Y7Cu3Te12 [P1] by HSE06 → theoretical E_gap 1.00 eV
ScInS3 [I41/amd] by r2SCAN → E_f -1.46 eV atom⁻¹
LuCu6In6 [Immm] by r2SCAN → middle principal plasma frequency normalised by the highest 0.89, fraction of incident solar radiation absorbed by a flat surface 33 %, visible light transmittance of a film 10 nm thick 14 %, LSPR quality factor −ε′/ε″ (λ = 633 nm) 0.00, reflectance at 633 nm 59 %, reflectance difference between polarizations at 633 nm 1 points
YCoO3 [Pnma] by r2SCAN → IR intensity of the strongest mode 555 km/mol per formula unit, ΣI_IR/V (all modes) 70.36 km/mol per Å³, strongest IR peak intensity normalized to the sum of all IR intensities 15 %, maximum zone-center phonon frequency without the nonanalytic correction 652 cm⁻¹
LiSiS2 [P2/m] by AMSET without the carriers' screening of phonons (r2SCAN's bands fitted to HSE06's, with spin-orbit coupling) → POP share of the total electron scattering rate at 600 K (pure crystal) 82 %, thermoelectric power factor (PF) anisotropy ratio, best/worst axis, with electron doping optimised for the best axis (AMSET, T = 600 K) 71.0, peak n-type thermoelectric power factor S²σ at 600 K along the most favorable axis, from AMSET 18.6 μW/(cm K²), σ (AMSET, ne = 10¹⁹ cm⁻³, T = 600 K) 19 S/cm, electron mobility at n = 10¹⁹ cm⁻³ and 600 K (AMSET) 12 cm²/Vs
Li2Y4InGe4 [C2/m] by r2SCAN → bulk elastic modulus 68 GPa
Y3In2Ga3O12 garnet, (110) surface plane by r2SCAN (remark: perhaps lowered by a distortion) → surface energy γ 1.83 J/m^2
CsSbAsS4 [P-1] by r2SCAN+rVV10 → D_calc 4.01 g/cc, decomposition energy ΔEd (compound minus competing phases) 0 meV atom⁻¹, cohesive energy Ec 3.30 eV atom⁻¹
L12 NiPt3 [Pm-3m] by r2SCAN → magnetization M 0.00 μB/atom
ZrSnSe4 [Imm2] by r2SCAN → cell volume per atom 27.8 A^3/atom
zirconium germanate [I41/a] by HSE06 → theoretical smallest direct band-gap energy Eg,dir 5.93 eV, bandgap calculated with spin–orbit coupling (SOC) 5.77 eV
Fe7Co [R-3m], (01-15) surface plane by r2SCAN → surface energy γ 2.67 J/m^2